DFT results

- C₁₂H₁₀Cl₃N₂Sb (P-1), (0 0 1) surface plane, top layer Cl, then 5 H: r2SCAN+rVV10 outward relaxation of surface Cl atoms relative to the slab center -0.19 Å
- MnFeSe₄ (C2/m): r2SCAN+rVV10 exfoliation energy normalised by in-plane area 21.9 meV/Å^2, energy of exfoliation 79 meV per atom, single-layer electronic density of states at the Fermi energy 0.09 per eV per atom, monolayer band overlap 0.09 eV
- YVS₄ (P-1): r2SCAN+rVV10 energy above the convex hull 102 meV per atom, cohesive energy (E_coh) 5.05 eV/atom, mass density 3.04 g cm⁻³
- Hf₃Ga₂Sb (Pbcm), (1 0 0) surface plane, top layer Sb, then Hf: r2SCAN outward relaxation of surface Sb atoms relative to the slab center 0.14 Å